Pd7Au6Sn3 in P4/mmm, neutral gold-on-tin antisite (next to 4 Au and 8 Pd), 32-atom host supercell, chemical potentials taken from the elemental phases by hybrid DFT (HSE06) (remark: doubtful: it includes the strain energy of another functional's geometry) -> formation energy 0.96 eV
Hf6VC7 in C2/m, neutral carbon vacancy (site 4 of 4), supercell of 42 atoms by DFT (r2SCAN) -> mean outward shift of the defect site's first shell of neighbours 0.189 Å, largest shift of a host atom 0.288 Å
MnCo2CuN in P2/m, zinc at the copper position, substituted fraction x = 1/6 by DFT (PBEsol) -> density of states within about 0.4 eV of the Fermi level 0.924 states/eV per atom, spin polarisation near the Fermi level -20.88 %, net spin moment of the cell 23.89 μB, largest spin moment on one atom 2.264 μB
VPd6Cu5 in Cmmm, (010) surface, 17.5 Å film by DFT (r2SCAN) -> surface energy 1.64 J/m2
LaY2Cu2Al7 in C2/m, neutral lanthanum-on-aluminum antisite (6-fold site), 36-atom host supercell, chemical potentials taken from the elemental phases by PET-OMat-S (machine-learned potential) -> formation energy 2.90 eV
La3Te2S in P-3m1, (11-20) surface, t_film = 8.6 Å by hybrid DFT (HSE06) -> density of states within about 0.2 eV of the Fermi level 0.482 states/eV per atom
Ti2WGe2 in P4/mbm by DFT (r2SCAN) -> lattice constant a 6.636 Å, lattice constant c 3.515 Å
BaMgGe in P213, (110) surface, t_film = 5.1 Å by hybrid DFT (HSE06) -> surface energy 0.53 J/m2